According to harmonic transition-state theory on optB88-vdW//rev-vdW-DF2, the dissociation of adsorbed NbF₅ into adsorbed NbF₄ and F on the H-covered, Si-terminated NbSi₂(101̄2) surface (9.8 H nm⁻²) (1.53 nm² of surface per periodic cell) (remark: the same calculation in rev-vdW-DF2 missed its lab check on clean surfaces' barriers; it may split as it lands; the layer rearranges into a higher form than its reference, and a lower one may exist; may be too fast, as any rise to the separated fragments isn't counted) has a log10 k_fwd (s⁻¹) at 200 °C of 6.6, a log10 k_fwd (s⁻¹) at 300 °C of 7.4 and a log10 k_fwd (s⁻¹) at 400 °C of 8.0.
At the PBE0-D3(BJ)//ωB97X-D3(BJ) level, the gas-phase protolysis RuHCl(CO)3 + H2 → RuH2(CO)3 + HCl (remark: the same calculation in ωB97M-V missed its lab check on transition metals' reaction enthalpies) shows a H(products) − H(reactants) at 298 K of 76.9 kJ/mol.
According to r²SCAN ΔSCF on r²SCAN+rVV10 geometries, a Ta atom (in C12H29N3Ta; bonded to 3 N, and to Si of the surface) of reacted Ta(NtBu)(NEt2)3 (split into C12H29N3Ta (on Si) and C4H10N (on Si)) on pristine p(2×2)-reconstructed Si(100) with buckled dimers (coverage = 0.42/nm2) (remark: not checked against measurements; other products may be lower; less sure, as electrons probably drifted into a level that the hole pulls down; less sure for a transition metal in a compound) has a core-level Ta 4f7/2 binding-energy shift (relative to Ta bonded to 4 N in gaseous Ta(NtBu)(NEt2)3) of 0.70 eV and a final-state (screening) part of the Ta 4f7/2 shift (relative to Ta bonded to 4 N in gaseous Ta(NtBu)(NEt2)3) of -2.07 eV.
According to ωB97M-V//r²SCAN+rVV10, the etch reaction CuCl(s) + C2H6(g) → Cu(C2H5)(g) + HCl(g) of crystalline CuCl (F-43m) (remark: only r2SCAN+rVV10 has a lab check's verdict) has an overall reaction energy, normalised to the number of atoms removed of 3.99 eV.
At the HSE06 on r²SCAN geometries level, an O atom (bonded to 2 Ga and 1 Zn; 2.88 Å from the defect) at an O vacancy holding one H (charge -1; as H on metal; the missing O was bonded to 1 In, 1 Ga and 2 Zn; nearest metals Zn at 1.6 Å, Zn at 1.8 Å, Ga at 2.2 Å, In at 2.3 Å and Zn at 2.6 Å) in In-Ga-Zn oxide (amorphous, 1:3:6 metal atomic ratio) (remark: such values missed their lab check; a learned potential made the glass; it may ionize in a larger cell; metals trap two of the electrons, and in HSE06 such forms are almost never as stable as charge +1) shows a ¹⁷O quadrupole coupling C_Q (eQV_zz/h) of 4.92 MHz.
At the r²SCAN molecular dynamics level, one impact of a neutral 5 eV H atom on a-Si₃N₄ with F and NH after structural rearrangement (normal incidence, aimed 0.1 Å from the highest Si atom, on a line passing 0.69 Å from an F 0.6 Å above the top and 0.10 Å from an Si 0.8 Å below the top, slab at 0 K, depths below the host's highest atom, negative above it) (remark: one trajectory, not a mean; a learned potential made the glass) shows a distance between the projectile and the closest atom at time 54.1 fs of 2.94 Å.
At the r²SCAN level, zirconium mononitride (ZrN) (Fm3̄m) ([111] compression with full transverse and shear relaxation) shows a deformation energy (12% compressive strain) of 196.6 meV atom⁻¹, a deformation energy (14% compressive strain) of 268.7 meV atom⁻¹, a deformation energy (16% compressive strain) of 350.9 meV atom⁻¹, a deformation energy (18% compressive strain) of 441.1 meV atom⁻¹, a deformation energy (20% compressive strain) of 536.1 meV atom⁻¹ and a deformation energy (22% compressive strain) of 632.2 meV atom⁻¹.
At the LC-ωPBE-D3(BJ)/SMD//B3LYP-D4 level, the NH₃-assisted aqueous hydrolysis of the Si-Si bond of SiF₂-Si on a cage edge, in a ten-atom silicon cluster model capped with H mimicking a (100) face (associative pathway, 3 additional explicit waters, etchant concentration 1 mol/L) (remark: this method missed its lab check) shows a relative free energy ΔG of the bond-cleaved intermediate Int3 bearing a new group on the centre at 25 °C (separated reactants taken as zero) of 13.7 kJ/mol, a G(TS4) − G(separated reactants) for H transfer at 25 °C of 15.3 kJ/mol and a ΔGPC relative to isolated reactants (T = 25 °C) of -85.7 kJ/mol.
According to GGA-PBEsol, platinum at an interstitial site in anatase (titania) (lowest-energy structure on the migration pathway) (remark: not checked against measurements) has a ΔV_rel (q = +2, EF = EV) of 10.8 Å^3 and a V_rel (q = +2, EF = CBM) of 8.4 Å^3.
According to HSE, Al on Si's site next to O on C's site in 4H-SiC (P63mc) (in its lowest form at each charge) (remark: not checked against measurements) has a ΔE^f (q = 0, hydrostatic, ΔV/V0 = -1.5%) of 92 meV, a ΔE^f (q = 0, hydrostatic, ΔV/V0 = +1.5%) of -94 meV, an E_form(ε_biax = -2%) − E_form(ε_biax = 0), (001) plane, q = 0 of 242 meV, an E_form(ε_biax = +2%) − E_form(ε_biax = 0), (001) plane, q = 0 of -325 meV, a formation enthalpy change of the defect in charge state 0 with uniaxial loading along [100] to -1% strain, preferred orientation of -3 meV and a formation enthalpy change of the defect in charge state 0 with uniaxial loading along [100] to +1% strain, preferred orientation of -119 meV.
According to r²SCAN-D4//ωB97X-D3(BJ), the exchange reaction PtH₂F₄(g) + SiH₄(g) → PtH₃F₃(g) + SiH₃F(g) (remark: not checked against measurements; a species has a lower, rearranged form; strong spin-orbit coupling is left out) has a H(products) − H(reactants) at 298 K of 61.2 kJ/mol.
At the DD-RSH-CAM level, Nb on As's site in α-As2Te3 (C2/m) (on the 4i site with 6 Te neighbours at a mean 2.87 Å) shows a minimum Nb–Te interatomic distance in charge state +2 of 2.61 Å, a Δr(Nb) from the lattice site, q = +2 of 0.05 Å, a minimum Nb–Te interatomic distance in charge state +1 of 2.76 Å, a Δr(Nb) from the lattice site, q = +1 of 0.16 Å, a minimum Nb–As interatomic distance in charge state -2 of 2.60 Å and a Δr(Nb) from the lattice site, q = -2 of 0.66 Å.
At the r²SCAN with a full core hole level, an O atom (neighbours Ga at 1.79 Å (which has 4 O), Ga at 1.81 Å (5 O), Zn at 2.03 Å (4 O)) in amorphous Ga-Zn oxide (Ga:Zn = 1:1) (defect-free, quenched sample 3, 1 eV broadening, energy scale calibrated to ZnO's measured peak) (remark: not checked against measurements; a learned potential made the glass) shows a cross section at the 1st of 2 maxima in the O K-edge NEXAFS spectrum of 1.10 Mb and a peak absorption cross section at the oxygen K edge (2nd peak out of 2) of 0.59 Mb.
At the r²SCAN+rVV10 level, the removal of one surface atom as Pd(g) on Pd(111) + 3.8 Br/nm² (adsorbed on the bare surface) (simulation cell with a 0.79 nm² cross-section parallel to the surface) (remark: not checked against measurements; an upper bound; its electronic state is in doubt; r2SCAN+rVV10's magnetism here may be an artefact) shows a ΔE_rem (minimum over sites found, any ligands supplied by the surface) of 5.27 eV.
At the r²SCAN on HSE06 geometries level, Ag on In's site in bixbyite In2O3 (Ia-3) (charge -1, spin 1/2, on the In site with 6 O at a mean 2.19 Å, about C2 symmetry, nucleus: In with 6 O at 2.15 to 2.19 Å, 3.75 Å from the atom with the most spin, mean of 2 alike) (remark: the isotropic part lacks core polarization) shows an isotropic hyperfine coupling constant a_iso for ¹¹⁵In of -11.2 MHz and an anisotropic ¹¹⁵In hyperfine interaction constant b (A∥ = a + 2b) of 1.66 MHz.
At the r²SCAN+rVV10 level, the reaction Zn(C2H5)2(g) → ZnC2H5* + C2H5* (dissociative adsorption; ZnC2H5 goes to the Al adatom and C2H5 to the Al rest atom) at an adatom and the nearest rest atom (bare Al and bare Al) on clean AlN(0001) slab with Al adatoms in 2×2 periodicity (calculated in a cell of 1.00 square nanometers) (remark: this method missed its lab check on barriers; no saddle was found; the barrier from the intact adsorbed state is unknown) shows a barrier height relative to the starting point of the path of 0.00 eV.
At the r²SCAN+rVV10 + harmonic transition-state theory on rescaled r²SCAN geometries and vibrations level, Sᵢ diffusion in niobium trialuminide (NbAl₃) (I4/mmm) (highest-D direction, near-isotropic, exposed to S₂ at 1 bar, Henrian behavior and no compound precipitation assumed) (remark: not checked against measurements; reaching this path from the most stable site may cost more) shows a base-10 logarithm of the permeability in atoms per meter per second at 100 °C of -39.1, a base-10 logarithm of the permeability in atoms per meter per second at 400 °C of -13.9 and a base-10 logarithm of the permeability in atoms per meter per second at 800 °C of -2.0.
According to harmonic transition-state theory on r²SCAN+rVV10//rev-vdW-DF2, Ru(CO)₅* → Ru(CO)₄* + CO* on Al-terminated RuAl(100) with 6.2 CH₃ nm⁻² preadsorbed (1.61 nm² of surface per periodic cell) (remark: the same calculation in rev-vdW-DF2 missed its lab check on clean surfaces' barriers; may be too fast, as any rise to the separated fragments isn't counted) has a log10 k_fwd (s⁻¹) at 200 °C of 2.9, a log10 k_fwd (s⁻¹) at 300 °C of 4.7, a log10 k_fwd (s⁻¹) at 400 °C of 5.9 and a log10 of the reactive sticking probability at 300 °C, assuming no blocking by the layer of -6.8.
At the scalar-relativistic LDA level, the Lu–Hg pair (neutral atoms, isolated) (lowest-energy spin-unrestricted solution found) (remark: unlike r2SCAN's) shows a Nα − Nβ at R = 1 Å of 1.
At the LDA level, rutile TiO2 with 3 Sb for Ti and 1 Li for Ti in 16 formula units (lowest arrangement found, stress-free, space group C2, the ideal rutile cell's axes a ≤ b, single domain at 0 K and fixed strain) (remark: the same calculation in r2SCAN+rVV10 missed its lab check; the rutile cell can't hold a distortion that may lower it; functionals disagree over twofold along one direction; undoped rutile TiO2 comes out much too soft) shows a mean zero-frequency dielectric permittivity ε(0) of 89.2, a static k-value in the a direction of 86.5, a b-axis static dielectric constant of 96.9 and an εc(0) of 84.2.
According to RPBE//rev-vdW-DF2, C₂H₅* + O* -> CH₃CH* + OH* on Ir (100) has an E_act vs. separately adsorbed reactants of 0.73 eV.
According to G0W0@ωB97X-D3(BJ)//ωB97X-D3(BJ), gaseous SnH2(NMe3) (name: dihydrido(trimethylamine)tin) (remark: not checked against measurements) has an IE of occupied level 8, numbered from the top with degenerate levels merged of 15.0 eV, an IE of occupied level 9, numbered from the top with degenerate levels merged of 16.9 eV, an IE of occupied level 10, numbered from the top with degenerate levels merged of 17.5 eV, an IE of occupied level 11, numbered from the top with degenerate levels merged of 20.7 eV, an IE of occupied level 12, numbered from the top with degenerate levels merged of 23.8 eV and an IE of occupied level 13, numbered from the top with degenerate levels merged of 29.7 eV.
At the r²SCAN level, Pca2₁ Hf₀.₅Zr₀.₅O₂ with Mg on 3.12% and Ta on 6.25% of the cation sites (σ = 0, Zr₁₅Hf₁₄Ta₂MgO₆₄ SQS (one configuration), monodomain, direction 1 = longest axis, direction 3 = +P defined from the fluorite structure) (remark: not checked against measurements) shows an e33 piezoelectric coefficient of -1.41 C/m2, an e31 piezoelectric coefficient of -2.10 C/m2, an e32 piezoelectric coefficient of -1.69 C/m2, an e15 piezoelectric coefficient of -0.33 C/m2 and an e24 piezoelectric coefficient of 0.69 C/m2.
At the HSE level, Pca2₁ HfO₂ with Sr on 3.12% and Nb on 6.25% of the cation sites (σ = 0, Hf₂₉Nb₂SrO₆₄ SQS (one configuration), monodomain, direction 1 = longest axis, direction 3 = +P defined from the fluorite structure) (remark: not checked against measurements) shows an e33 piezoelectric coefficient of -1.32 C/m2, an e31 piezoelectric coefficient of -2.20 C/m2, an e32 piezoelectric coefficient of -1.52 C/m2, an e15 piezoelectric coefficient of -0.31 C/m2 and an e24 piezoelectric coefficient of 0.63 C/m2.
According to r²SCAN on r²SCAN+rVV10 geometries, the reaction Si-O + H2O → Si-OH + H-O of one molecule with one Si-O bond in amorphous TiSi2O6 (at one 1.61 Å bond picked as typical, with the attacked Si bonded to 4 O, and the leaving O to 2 Si at an angle of 155° to the bond) (remark: the same calculation in r2SCAN+rVV10 missed its lab check on reaction energies; a learned potential made the glass; other bonds change too; the search is unsure in glasses with a metal) has a ΔEr with respect to the isolated gas molecule and the empty glass host (exothermic if < 0) of 0.01 eV.
According to PBEsol on HSE06 geometries, a nitrogen dopant on an oxygen site adjacent to an aluminum dopant on a hafnium site in o-hafnia (Pca2₁) (charge +3, spin 1/2, on the O site with 3 Hf at a mean 2.10 Å, about C1 symmetry, nucleus: Hf with 7 O at 2.08 to 2.28 Å, 3.01 Å from the atom with the most spin) (remark: the electron may be partly the host's own; the isotropic part lacks core polarization) has a ¹⁷⁷Hf isotropic hyperfine parameter a_iso of 7.70 MHz and a ¹⁷⁷Hf anisotropic hyperfine parameter b (A∥ = a + 2b) of 1.12 MHz.
At the binary-encounter-Bethe (BEB) theory on G0W0 levels//ωB97X-D3(BJ) level, gaseous Zn(SMe) (name: (methanethiolato)zinc) (remark: not checked against measurements) shows an electron energy at the ionization cross section maximum of 66 eV.
According to r²SCAN+rVV10, dicobalt hexacarbonyl tert-butylacetylene adsorbed on bare In0.5Ga0.5As(110) (undissociated, 0.51 molecules/nm²) (remark: this method missed its lab check; the alloy is an ordered stand-in) has an electronic adsorption energy ΔE_ads, exothermic negative of -0.85 eV.
At the PW6B95-D3(BJ)//ωB97X-D3(BJ) level, SiBr₂(OH)₂ + H₂O → SiBr(OH)₃ + HBr (gas-phase protonolysis) (remark: the same calculation in ωB97M-V missed its lab check on activation energies; part of the path wasn't followed, so the barrier may be higher) shows a Δ‡H at 298 K (singlet PES, referenced to separated reactants) of 46.8 kJ/mol.
At the HSE06-D3(BJ) on r²SCAN+rVV10 geometries level, a bilayer of GaSe-type Ga2SSe (Se-Ga-Ga-S from the bottom) on PtSe2 in AbC BaaB stacking (bottom-up stacking notation, uppercase anions, strained into a commensurate 1×1 cell) (remark: not checked against measurements; sensitive to the layer spacing, which this method didn't relax) shows an energy relative to AbC AccA stacking of -2.19 meV per unit cell.
According to r²SCAN+rVV10, one He atom in Ta₂O₅ with an amorphous structure (at one cell's bottleneck, in a ring of 6 Ta and 6 O atoms, centred 1.73 Å from the nearest atom of the undisturbed glass, closest contact He to O 2.09 Å) (remark: not checked against measurements; a learned potential made the glass) has a permeation barrier (highest point on the lowest-barrier path through the glass, relative to the free gas) of 0.81 eV, a migration barrier from the lowest-energy site to the highest saddle point on the most favorable path through the glass of 0.83 eV and a ZPE correction to the activation energy of permeation of 0.06 eV.
According to HSE, a cadmium dopant on a gallium site in β-gallium(III) oxide (C2/m) (charge +1, spin 1, on the Ga site with 6 O at a mean 2.00 Å, about Cs symmetry, nucleus: O with 3 Ga at 1.89 to 2.13 Å and 1 Cd at 2.13 Å, 2.99 Å from the atom with the most spin) has an isotropic hyperfine interaction with the oxygen-17 nucleus of -16.1 MHz, an axial component of the ¹⁷O hyperfine tensor, (A∥ − A_iso)/2 of -22.0 MHz, a N↑ − N↓ in the atom's Voronoi cell of 0.264 electrons, a PAW-sphere s spin population of the atom of 0.006 electrons and a PAW-sphere p spin population of the atom of 0.232 electrons.